First-principles data

| compound | space group | system | method | mean nearest-neighbor separation [Å] | geometric thickness (center to center of the outermost atoms) [Å] | lattice parameter a [Å] | b lattice parameter [Å] |
|---|---|---|---|---|---|---|---|
| In₂SSe₂ | C2/m | 2D sheet, 1 layer | r²SCAN+D3(BJ) | 2.574 | 7.634 | 3.964 | 6.809 |